Hf1 Mo1 O4 [C2/m] by r²SCAN+U => hole effective mass at 13° from the c axis 1.6 mₑ, hole eff. mass (b direction) 4.0 mₑ, hole eff. mass (13° from bc-plane normal) 4.7 mₑ
Mg5CdS6 [C2/m] by r2SCAN => hole mass 34° off the ab-plane normal 0.33 mₑ, hole eff. mass (b direction) 1.0 mₑ, effective mass of holes at 34° to the a-axis 2.3 mₑ